ZrSe2 on MoTe2 by HSE06 with r2SCAN's spin-orbit shift -> calculated band gap E_g of the bottom layer 1.367 eV, calculated band gap E_g of the top layer 1.075 eV
In0.4375Al0.5625As0.875P0.125/MgS0.5625Se0.125Te0.3125 on InP(110) by HSE06+SOC -> VBM of the first layer relative to the second layer 0.964 eV, calculated band gap E_g of the first layer 1.541 eV, calculated band gap E_g of the second layer 2.881 eV